Simulation summary

According to HSE, the N–O complex (N_{Si}–O_{i}) in diamond cubic Si (energetically preferred configuration in each charge state) has a hydrostatic strain-induced shift in formation energy for charge state q = +1 at ΔV/V = -1.5%, with EF at the valence band maximum of -146 meV, a hydrostatic strain-induced shift in formation energy for charge state q = +1 at ΔV/V = +1.5%, with EF at the valence band maximum of 139 meV, a formation energy shift for q = +1 at EF = EV under -2% in-plane biaxial strain on (001), energetically preferred orientation of -178 meV, a formation energy shift for q = +1 at EF = EV under +2% in-plane biaxial strain on (001), energetically preferred orientation of 370 meV, a change in defect formation energy at -1% strain under uniaxial stress along [110] for charge state +1, most favorable orientation, Fermi level at the VBM of -34 meV and a change in defect formation energy at +1% strain under uniaxial stress along [110] for charge state +1, most favorable orientation, Fermi level at the VBM of 50 meV.
According to detailed balance with unit sticking on r2SCAN+rVV10//rev-vdW-DF2, CH3CH2CHCH2 adsorbed on Ru(10-11) (remark: the same calculation in rev-vdW-DF2 missed its lab check on binding energies) has a common logarithm of the desorption rate coefficient k_des in s⁻¹ at 200 °C of -4.2, a common logarithm of the desorption rate coefficient k_des in s⁻¹ at 300 °C of -0.3 and a common logarithm of the desorption rate coefficient k_des in s⁻¹ at 400 °C of 2.4.
According to ωB97M-V//r2SCAN+rVV10, the reaction WF6 → WF5* + F* at a full inhibitor layer of (dimethylamino)trimethylsilane (bound by SiMe3(NMe2) + H* → SiC3H9* + C2H7N; 2.8 per nm²), less one molecule per cell, on amorphous SiO2 film surface with an areal OH density of 4.1/nm² (A = 1.45 nm² per cell) (remark: not checked against measurements; one patch of a glass that a learned potential made; the slab has a lower form) has a reaction energy from the separated reactants to the adsorbed products of -0.64 eV.
At the r²SCAN level, an O atom (bonded to 1 In, 1 Ga and 1 Zn; 2.79 Å from the defect) at an O vacancy holding one H (charge -1; as H on metal; the missing O was bonded to 2 In and 1 Ga; nearest metals Zn at 1.5 Å, In at 1.9 Å, Zn at 2.1 Å, Zn at 2.6 Å and Ga at 3.0 Å) in a-InGaZnO4 cooled at a rate of 270 × 10¹² K/s (remark: not checked against measurements; a learned potential made the glass; metals trap two of the electrons, and in HSE06 such forms are almost never as stable as charge +1; includes a lasting rearrangement of the glass; without the cell's charged background, about 0.2 eV higher per unit of positive charge; with the core hole its sign may differ) shows an initial-state contribution to the O 1s binding energy shift from the average over O atoms in the defect-free film of 0.03 eV and an initial-state O 1s core-level shift (CLS) from the same atom's binding energy in the pristine structure of 0.41 eV.
At the HSE06 on r2SCAN+rVV10 geometries level, an isolated slab with 6 metal-atom layers built from bulk P21/c ZrO2 in the (110) orientation (bare surfaces) (remark: not checked against measurements) shows a specific surface energy (mean of both faces) of 1.36 J m-2, a relative energy with the bulk monoclinic (P21/c) phase set to zero of 545.5 meV per cation and a magnitude of the vacuum potential step across the slab of 0.00 eV.
At the HSE level, Re on Hf's site in monoclinic HfO2 [P21/c] shows a spectral width of the emission at room temperature (h⁺ capture, initial q = 0) of 0.75 eV.
At the r2SCAN+rVV10//rev-vdW-DF2 level, *MoCl5 + *Si → *MoCl4 + *SiCl on Mo(111) (remark: this method puts whole depositions too far uphill) shows an energy of reaction with all species adsorbed separately of 0.79 eV.
According to PBEsol ΔSCF on HSE06 geometries, a Si atom (bonded to 1 H at 1.53 Å, 1 O at 1.75 Å and 3 Si at 2.34 to 2.53 Å; bonded to the added H; 2.3 Å into the Si from the interface) at a regular Si-Si bond with added H (charge -1; 1.6 Å into the Si from the interface) in a stack of SiO2 on Si(001) (model 2) (remark: atoms' shifts narrowly missed their lab check; one small model of the interface; the frozen core made Si's shifts 12% too large in test molecules) has a Si 2p binding energy shift with respect to the average in the interior of defect-free silicon of 0.02 eV, an initial-state term of the Si 2p XPS chemical shift, measured from the mean peak position within the Si layer of the defect-free model of -0.25 eV and a Si 2p BE shift due to core-hole screening, relative to the mean line inside the Si in the absence of the defect of 0.27 eV.